When bismuth magnesium tin oxide (Bi₂MgSnO₆) [R3] is calculated with G0W0 with spin-orbit coupling, the theoretical band-gap energy is 4.13 eV.

When ScHfPt₆ intermetallic [P6₃/mmc] is calculated with r²SCAN, the width of the spectral range with hyperbolic behavior is 0.00 eV, the chroma C* is 1, the CIE L* is 78.9, the CIELAB red–green component is 0.00, the CIE 1976 colour parameter b* is -1 and the lowest of the three principal plasma energies is 3.55 eV.

We ran r2SCAN+rVV10 on LiAsF6 [R-3] and found that its E_f is -2.63 eV atom⁻¹.

When BiSbTe₃ [R3m] is calculated with HSE, the theoretical band-gap energy is 0.48 eV.

When Zn₂AsI [I4̄2d] is calculated with phonons at Γ and the response to a field (r2SCAN), the zero-frequency dielectric constant ε(0) given to AMSET is 12.7 and the ħω_po is 15 meV.

When RaCuAsO₄F [P2₁2₁2₁] is calculated with r2SCAN+U, the incompressibility is 75 GPa.

We ran r2SCAN+rVV10 on AlCu₂BSe₄ [I4̄] and found that its density is 5.26 g/cm^3, its energy relative to competing phases is 31 meV atom⁻¹ and its cohesive energy of the solid is 4.08 eV atom⁻¹.

We ran r²SCAN on ZnCu₂SiSe₂S₂ [P1] (temperature: 300) and found that its lattice thermal conductivity along the most conductive direction at 300 K (BTE, r2SCAN) is 5.26 W/m-K, its average LTC at 300 K excluding isotope scattering, from r2SCAN Boltzmann transport calculations is 5.07 W/m-K, its Γ_4ph/Γ_total of heat-carrying phonons at 300 K (r2SCAN, BTE) is 10.6 %, its phonon MFP at 50% of cumulative κ_L at 300 K from the Boltzmann transport equation with r2SCAN is 140.0 nm, its r2SCAN phonon thermal conductivity in the a direction at 300 K from Boltzmann transport theory is 5.15 W/m-K and its b-axis lattice thermal conductivity at 300 K from the Boltzmann transport equation with r2SCAN is 4.79 W/m-K.

When ZnYAsO [P4/nmm] is calculated with HSE, the average volume per atom is 17.3 Å³ per atom.

When vanadium boride (VB₃) [C2/m] is calculated with r2SCAN, harmonic, the phonon cutoff frequency from r2SCAN is 906 cm⁻¹, the lowest wavenumber of the cell-doubling phonons calculated with r2SCAN (negative if imaginary) is 191 cm⁻¹, the ω_upper/ω_lower of the lowest phonon gap (r2SCAN, 1 if none) is 1 and the volumetric lattice heat capacity C_V/V at 298 K from r2SCAN harmonic phonons is 3.049 MJ/(m³·K).

When ZrTi2Sb [Cmcm] is calculated with r2SCAN, from the Fermi surface, the ⟨ω_p⟩ is 3.11 eV.

We ran r2SCAN+rVV10 on the (001) surface of SrAu2GeS4 [I222] and found that its ionization potential is 6.06 eV.

We ran r²SCAN on Lu₆Mn₂₃ intermetallic [Fm3̄m] and found that its incompressibility is 72 GPa.

We ran perturbation theory (r2SCAN) on barium copper chloride (BaCuCl₃) [Cmcm] (temperature: 900, bands: hse06, carriers: electrons, doping: 19) and found that its ion-clamped dielectric constant passed to AMSET is 3.6.

We ran r2SCAN, without spin-orbit coupling, at 300 K on barium telluride (BaTe₃) [P4̄2₁m] and found that its m*_DOS,e is 0.81 m0 and its hole DOS mass is 4.72 m0.

When the (100) surface of HfW₇ intermetallic [P4/mmm] is calculated with r²SCAN, the surface energy is 3.23 J m⁻².

We ran r2SCAN+rVV10 on the defect chalcopyrite Ga₂ZnSe₄(100) surface [I4̄] and found that its surface energy is 0.66 J m⁻².

When BaSn₂Bi intermetallic [P4/mmm] is calculated with r2SCAN+rVV10, the ratio of the second-largest to the largest principal plasma energy is 0.82, the flat-surface solar absorptance is 23 %, the visible light transmittance of a film 10 nm thick is 24 %, the −ε_1/ε_2 at 633 nm is 1.22, the optical reflectance for 633 nm light is 78 % and the reflectance difference between polarizations at 633 nm is 1 points.

When corundum-type Nb₂Mg₄O₉ is calculated with Boltzmann equation in r2SCAN, the relative coherence contribution to the lattice thermal conductivity at 300 K (BTE, r2SCAN) is 8.00 %, the max-to-min anisotropy ratio of the phonon thermal conductivity at 300 K from r²SCAN BTE calculations is 1.08, the lattice thermal conductivity along the least conductive direction at 300 K (BTE, r2SCAN) is 7.43 W/m-K, the average phonon broadening relative to mode frequency at 300 K from the BTE with the r2SCAN functional is 1.80 %, the κ_l,avg (300 K, phonon BTE, r2SCAN) is 7.61 W/m-K and the r2SCAN orientationally averaged lattice thermal conductivity κ_lat for 20 nm grains at 300 K is 2.99 W/m-K.

When the (111) surface of tin telluride (SnTe₅) [P2/m] is calculated with r2SCAN+rVV10, the work function is 4.81 eV.

We ran r²SCAN on ZrP2 [Pnma] and found that its total magnetic moment per atom is 0.00 μ_B/atom.

We ran AMSET without the carriers' screening of phonons (r2SCAN's bands fitted to HSE06's, with spin-orbit coupling) on Ga₂Ag₂TeS₃ [C2] and found that its μ_h (AMSET, 600 K) is 5 cm² V⁻¹ s⁻¹, its AMSET power factor S²σ at optimal hole doping at 600 K is 4.8 μW/(cm K²), its Seebeck coefficient calculated with AMSET at 600 K and a hole concentration of 10¹⁹ cm⁻³ is 452 uV/K, its ZT_max (p-type, T = 600 K, κ_ph assumed) is 0.24, its hole drift mobility along the second-best axis at T = 600 K from AMSET is 4 cm² V⁻¹ s⁻¹ and its intrinsic hole–polar-phonon scattering rate at 600 K is 203.1 per ps.

When Cu2ZnSnSe2S2 [Fmm2] is calculated with r²SCAN, the G is 29 GPa and the Young's modulus E is 77 GPa.

When sodium gold phosphide (Na₂AuP) [Cmcm] is calculated with r2SCAN's bands fitted to HSE06's (with spin-orbit coupling), the E_CBM − E_VBM of the bands used (HSE06+SOC) is 0.67 eV.

When magnesium boride (MgB₆) [Pm3̄m] is calculated with r2SCAN with the gap of HSE06, with independent particles, the imaginary part of the film's refractive index at 365 nm is 0.28 and the film refractive index at 365 nm is 3.71.

When CdK₂GeS₄ [I4̄2m] is calculated with a learned potential, harmonic, on a structure that the potential relaxed and DFT didn't, the wavenumber of the lowest-lying q = 0 optical phonon computed with an ML potential (negative for an unstable mode) is 76 cm⁻¹, the MLIP highest zone-center phonon frequency without the non-analytical correction is 393 cm⁻¹, the minimum phonon frequency over cell-doubling q-points with a machine-learned interatomic potential (negative values denote imaginary frequencies) is 38 cm⁻¹, the imaginary soft-mode frequency from an ML potential (most negative value, 0 if none) is 0 cm⁻¹, the highest phonon frequency from a machine-learned interatomic potential is 418 cm⁻¹ and the average phonon frequency from a machine-learning interatomic potential is 188 cm⁻¹.

When lanthanum vanadium oxide (LaV₃O₉) [P2₁/m] is calculated with r²SCAN, the total magnetic moment per atom is 0.00 μ_B/atom.

When yttrium titanium nitride (Y₅Ti₃N₈) [R3̄m] is calculated with r²SCAN, the E_f is -1.81 eV atom⁻¹.

We ran r2SCAN+rVV10 on Cs6ScS4 [P63mc] and found that its E_f is -1.47 eV atom⁻¹.

We ran r²SCAN on terbium copper telluride (Tb₇Cu₃Te₁₂) [P31m] and found that its E_f is -1.33 eV atom⁻¹.

We ran HSE06+D3 on As₂SeS₂ [R3̄m] and found that its theoretical E_g (direct) is 1.21 eV, its density is 4.84 g/cm^3 and its energy relative to competing phases is 110 meV atom⁻¹.

We ran r2SCAN+rVV10 with independent particles and HSE06's gap, at 589 nm on CuBS₂ [I4̄2d] and found that its double refraction at 589 nm (if that is longer than the direct-gap wavelength) is 0.039 and its n at 589 nm (for ħω < direct E_g) is 2.83.